Calculated properties

| formula | space group | system | theory | remark | result |
|---|---|---|---|---|---|
| La2 Rh1 Sn4 | Amm2 | (010) slab, film 9.2 angstroms in thickness | HSE | - | electronic density of states near the Fermi level (within about 0.2 eV) 0.413 states/eV per atom |
| epsilon1-Cu3Ge | Pmmn | (100) surface, 4.2 Å film | GGA-PBEsol | - | electronic density of states near the Fermi level (within about 0.2 eV) 0.402 states/eV per atom |
| CrB-type YGe | - | (100) slab, film 6.4 angstroms in thickness | GGA-PBEsol | - | electronic density of states near the Fermi level (within about 0.2 eV) 1.110 states/eV per atom |
| C4 Nb1 Ta2 V1 | R-3m | (11-20) slab, film 4.6 angstroms in thickness | r²SCAN+SOC | - | electronic density of states near the Fermi level (within about 0.2 eV) 0.531 states/eV per atom |
| Ir8Pt | I4/mmm | (100) surface, 12.2 Å film | HSE | - | electronic density of states near the Fermi level (within about 0.2 eV) 0.753 states/eV per atom |
| Ir1 Ni1 Y2 | P2_1/m | (010) slab, film 6.1 angstroms in thickness | HSE | - | electronic density of states near the Fermi level (within about 0.2 eV) 0.587 states/eV per atom |
| Fe1 Pd8 | I4/mmm | (110) slab, film 11.6 angstroms in thickness | GGA-PBEsol | - | electronic density of states near the Fermi level (within about 0.2 eV) 1.113 states/eV per atom; spin polarization ratio near the Fermi energy -17.25 %; largest on-site spin moment 3.367 μ_B |
| Ag2 Cu3 | P4/nmm | - | GGA-PBEsol | - | electronic density of states near the Fermi level (within about 0.2 eV) 0.313 states/eV per atom |
| Ga2 Ir1 Zr1 | Cmcm | - | N12 | - | electronic density of states near the Fermi level (within about 0.2 eV) 0.434 states/eV per atom |
| WMo2Ge6 | Fmmm | - | r²SCAN-L | - | electronic density of states near the Fermi level (within about 0.2 eV) 0.201 states/eV per atom |
| Au5Cu | P4/mmm | (110) surface, 8.1 Å film | HISS | - | electronic density of states near the Fermi level (within about 0.2 eV) 0.241 states/eV per atom |
| Mo1 Si6 Zr2 | C222 | (001) slab, film 20.0 angstroms in thickness | GGA-PBEsol | - | electronic density of states near the Fermi level (within about 0.2 eV) 0.412 states/eV per atom |
| Al5 Ni2 Pt2 Rh1 | P4/mmm | (110) slab, film 8.3 angstroms in thickness | HSEsol+SOC | - | electronic density of states near the Fermi level (within about 0.2 eV) 0.282 states/eV per atom |
| Ni1 Rh4 Zn1 | C2/m | (010) slab, film 3.9 angstroms in thickness | r²SCAN | doubtful | electronic density of states near the Fermi level (within about 0.2 eV) 1.261 states/eV per atom |
| In9 Rh2 | P2_1/c | (001) slab, film 14.5 angstroms in thickness | GGA-PBEsol | - | electronic density of states near the Fermi level (within about 0.2 eV) 0.381 states/eV per atom |
| BaCo2N2 | - | (101) film, about 8 Å thick (on the ordered crystal's own axes), with Cu for the outermost Co | BEEF-vdW | - | electronic density of states near the Fermi level (within about 0.2 eV) 0.501 states/eV per atom; spin polarization ratio near the Fermi energy -24.85 %; largest on-site spin moment 0.862 μ_B |
| Al3 La1 Sc2 | - | (110) slab, ~12 Å thick, indexed on the ordered crystal's axes, outermost Al replaced by Zn | r²SCAN | - | electronic density of states near the Fermi level (within about 0.2 eV) 0.699 states/eV per atom |
| Cr1 Mo1 | Pm-3m | (110) slab, film 10.5 angstroms in thickness | GGA-PBEsol | - | electronic density of states near the Fermi level (within about 0.2 eV) 0.971 states/eV per atom |
| ordered Ba0.5Sr0.5ZnSi0.5Sn0.5 | P3m1 | (11-20) slab, film 6.7 angstroms in thickness | r²SCAN+SOC | - | electronic density of states near the Fermi level (within about 0.2 eV) 0.416 states/eV per atom |
| Ca2Pt2Ge | Fdd2 | (100) surface, 9.7 Å film | HSE12s | - | electronic density of states near the Fermi level (within about 0.2 eV) 0.466 states/eV per atom |
| Ir1 Ni1 Si1 | P4/nmm | - | r²SCAN+rVV10 | - | electronic density of states near the Fermi level (within about 0.2 eV) 0.772 states/eV per atom |
| Ca1 Ga3 Mg1 | I-4m2 | - | AM05 | - | electronic density of states near the Fermi level (within about 0.2 eV) 0.241 states/eV per atom |
| Sr3Au2Ge2 | - | (001) film, about 14 Å thick (on the ordered crystal's own axes), with Ca for the outermost Sr | r²SCAN | - | electronic density of states near the Fermi level (within about 0.2 eV) 0.794 states/eV per atom |
| Co4Ni8Cu | C2/m | (100) surface, 11.6 Å film | r²SCAN | - | electronic density of states near the Fermi level (within about 0.2 eV) 0.963 states/eV per atom; spin polarization ratio near the Fermi energy -69.55 %; largest on-site spin moment 2.135 μ_B |
| In2AuCoSb2 | R-3m | - | r²SCAN | - | electronic density of states near the Fermi level (within about 0.2 eV) 0.442 states/eV per atom |
| Al3 Ru2 | I4/mmm | - | HSE | - | electronic density of states near the Fermi level (within about 0.2 eV) 0.182 states/eV per atom |
| Ag1 La5 Zn4 | P4/mmm | - | GGA-PBEsol | - | electronic density of states near the Fermi level (within about 0.2 eV) 1.054 states/eV per atom; polycrystalline shear modulus in the Voigt-Reuss-Hill approximation 24.38 GPa; VRH-averaged elastic modulus E 63.51 GPa; single-crystal elastic constant C11 73.10 GPa; single-crystal elastic constant C12 44.23 GPa; single-crystal elastic constant C13 44.65 GPa |
| Co1 Cr2 Te4 | - | (001) slab, ~12 Å thick, indexed on the ordered crystal's axes, outermost Te replaced by Se | GGA-PBEsol | - | electronic density of states near the Fermi level (within about 0.2 eV) 0.625 states/eV per atom; spin polarization ratio near the Fermi energy 53.15 %; largest on-site spin moment 2.986 μ_B |
| Al3 Ni4 Zn1 | P4/mmm | (110) slab, film 10.1 angstroms in thickness | AM05 | - | electronic density of states near the Fermi level (within about 0.2 eV) 0.565 states/eV per atom |
| Mo1 Pt5 V4 | P4/mmm | (110) slab, film 5.7 angstroms in thickness | vdW-DF-C09 | - | electronic density of states near the Fermi level (within about 0.2 eV) 1.150 states/eV per atom |
| YPd2Si | P63/mmc | (10-10) surface, 7.3 Å film | HISS | - | electronic density of states near the Fermi level (within about 0.2 eV) 0.578 states/eV per atom |
| Ga2 La1 Pd2 Sc1 | - | (10-10) slab, thickness ≈ 12 Å, Zn substituted for the outermost Ga | HISS | - | electronic density of states near the Fermi level (within about 0.2 eV) 0.474 states/eV per atom |